Computed values

Calculations on Ti4Mo2In3C3 (C2/c) with r2SCAN yield a plasma frequency ωp of 2.48 eV, a Fermi velocity vF (rms) of 2.89 ×10⁵ m/s, a λ × ρ0 of 24.9 ×10⁻¹⁶ Ω m², an ωp,min of 1.66 eV, a max. plasma freq. of 2.81 eV and a product of bulk resistivity and mean free path (ρ0λ) along the optimal axis of 20.1 ×10⁻¹⁶ Ω m².

Calculations on Rb2MnGeTe4 (I-42m, no. 121) with r²SCAN+rVV10 yield a me* of 0.45 m_0.

With r2SCAN, we obtain for ZrCrCo (Amm2, no. 38) an elastic tensor component C11 of 234 GPa, an elastic tensor component C12 of 100 GPa, an elastic tensor component C13 of 71.8 GPa, an elastic tensor component C22 of 176 GPa, an elastic tensor component C23 of 65.1 GPa and an elastic tensor component C33 of 142 GPa.

With r2SCAN, we obtain for Cs2Au2Hg (C2/c) an energy above the convex hull of 23 meV/atom, a cohesive energy (E_coh) of 2.05 eV per atom, a density ρ of 7.83 g/cm³ and a formation energy per atom including spin-orbit coupling of -0.285 eV per atom.